First-principles data

| Crystal | Method | Calculated lowest direct energy gap at the G0W0 level including spin–orbit interaction [eV] | Calculated minimum direct gap minus fundamental gap from G0W0 with spin-orbit coupling [eV] |
|---|---|---|---|
| trigonal bismuth phosphate | G0W0 from r²SCAN (with r²SCAN's spin-orbit coupling added) | 6.05 | 0.11 |